Calculated properties

formula	symmetry	system	lab value	theory	remark	low-frequency dielectric constant
rhombohedral BaTiO3	R3m	-0.5% uniaxial strain along [0001]	unstrained BaTiO3 (trigonal perovskite, R3m): static permittivity = 500 (173 to 203 K, approximate, below 100 MHz)	DFT (PBE)	doubtful	33